formula; space group; case; lab value; theory; remark; result
tetragonal K3TaO8; I-42m; -; -; DFT-r2SCAN; -; computed VBM–CBM gap 3.88 eV
In5Ga3Se8; P3m1; -; -; DFT (LDA); -; atomic volume 26.4 Å³ per atom
rhombohedral In2GaAlO6; R3; ε_biax = -0.8% in the (0001) plane; -; DFT-PBE; -; (0001) out-of-plane strain 0.668 %
hexagonal NbCo6Ge6; P6/mmm; -; -; MACE-MPA-0 (machine-learned potential); without LO-TO splitting; highest optical phonon frequency at Γ 322 cm^-1
V2SiGe; Pmmm; -; -; DFT (LDA); -; atomic volume 13.0 Å³ per atom
tetragonal LaSc2S4I; P4/mmm; -; -; DFT-r2SCAN; -; electron band mass 0.77 mₑ
tetragonal NaLiH2; P4/mmm; (001) plane strained biaxially by +2%, remaining dimensions unchanged; -; DFT-PBE; -; "hole eff. mass (directional harmonic avg.) 0.718 mₑ; strain energy 1.879 meV per atom; average in-plane normal stress (+ tensile, − compressive) 1.248 GPa"
trigonal Ga2PAs; P3m1; -; GaP0.5As0.5 (alloy, F-43m): band gap 2.05 eV; HSE06+D3(BJ); -; computed VBM–CBM gap 1.70 eV
rhombohedral Mn2OS; R-3m; opposite spins on successive (10-10) layers; -; DFT-PBEsol; -; "mean density of states in a window of roughly ±0.4 eV centred on E_F 0.500 states/eV per atom; maximum atom-resolved spin moment 4.009 μ_B; energy relative to the FM-initialized state -6.09 meV per Mn atom"
B11 TiCu; -; -; -; SevenNet-l3i5 (machine-learned potential); -; ΔE relative to P-6m2 -317.9 meV per atom
FePt2Ni; P4/mmm; -; -; EAM (force field); -; atomic volume 12.7 Å³ per atom
trigonal MoSTe; P-3m1; ε_biax = +1.6% in the (0001) plane; -; PBE+D3(BJ); -; "strain energy 6.366 meV per atom; average in-plane normal stress (+ tensile, − compressive) 3.159 GPa"
LiNbF3; P63/mmc; -; -; AM05; doubtful: it includes the strain energy of another functional's geometry; formation energy -1.98 eV/atom
monoclinic Sc4BN5; C2/m; -; -; DFT-PBEsol; -; atomic volume 10.2 Å³ per atom
rhombohedral Al5PAs4; R3m; ε_biax = -1% in the (0001) plane; -; vdW-DF-cx; -; "hole eff. mass (directional harmonic avg.) 0.275 mₑ; strain energy 2.354 meV per atom; average in-plane normal stress (+ tensile, − compressive) -1.677 GPa"
trigonal Mn2SSe; P3m1; -; -; DFT-HSE06; -; maximum atom-resolved spin moment 4.523 μ_B
tetragonal HgZnSiS4; I-4; -; -; PW91; -; formation energy -0.58 eV/atom
orthorhombic CaCdAsI; Pmm2; -; -; GLLB-SC; -; computed VBM–CBM gap 2.33 eV
monoclinic ScMo2Cr; P2/m; -; -; DFT-PBE; -; "mean density of states in a window of roughly ±0.2 eV centred on E_F 1.065 states/eV per atom; Fermi-surface average of v_F 3.507 10⁵ m/s"
tetragonal Zr2CN; P4/mmm; 22% unlike-species pairs, P4/mmm ordering; -; DFT-PBEsol; doubtful: it includes the strain energy of another functional's geometry; energy per atom referenced to the P4mm atomic arrangement 16.24 meV per atom
cubic MoCo2; Fd-3m; -; -; DFT-PBEsol; doubtful: it includes the strain energy of another functional's geometry; formation energy 0.01 eV/atom
orthorhombic SiSe2; -; ε_biax = +1.5% in the (100) plane; -; r2SCAN+D3(BJ); -; (100) out-of-plane strain -1.059 %
T′-La2PdO4; I4/mmm; -; -; DFT-PBE; doubtful; mean density of states in a window of roughly ±0.2 eV centred on E_F 0.332 states/eV per atom
orthorhombic Ru2AsTe; Pmm2; -; -; DFT-PBEsol; doubtful: it includes the strain energy of another functional's geometry; formation energy 0.10 eV/atom
cubic Cu3S4; Fd-3m; -; -; DFT-r2SCAN; -; mean density of states in a window of roughly ±0.4 eV centred on E_F 0.784 states/eV per atom
rhombohedral AgTlSe2; R-3m; -; -; PET-OMat-S (machine-learned potential); without LO-TO splitting; highest optical phonon frequency at Γ 114 cm^-1
HfGeO4; P-421m; -; -; MACE-MPA-0 (machine-learned potential); -; lowest zone-centre optic mode frequency (negative when imaginary) 104.6 cm^-1
monoclinic ScGaAl4N6; Cm; -; -; DFT-PBE; doubtful: it includes the strain energy of another functional's geometry; formation energy -1.23 eV/atom
cubic AlPb2TaO6; Fm-3m; -; -; DFT-r2SCAN; -; "volumetric mass density 9.864 g/cc; average nearest-neighbor distance ⟨d_NN⟩ 2.105 Å; lattice parameter a 7.850 Å; ⟨d⟩ from the Al site to its 6 NNs 1.929 Å"
hexagonal Pt2Si; P63/mmc; -; Pt2Si (I4/mmm): formation enthalpy -213 kJ/mol (298 K); DFT-PBEsol; doubtful: it relaxed to a cell whose proportions differ from the given one's by over 8%; formation energy -0.48 eV/atom
KLaHf2O6; P4/mmm; -; -; DFT-PBE; doubtful; electron band mass 1.25 mₑ
orthorhombic ScPb2NbO6; Pmm2; [010] axis strained uniaxially by +1.5%; -; DFT-r2SCAN; -; atomic volume 14.0 Å³ per atom